DFT results

PO adsorbate on Pt(111) by rev-vdW-DF2 => nearest-neighbour P_ads–Pt_surf distance 2.26 Å, intramolecular O–P bond length of the adsorbed species 1.48 Å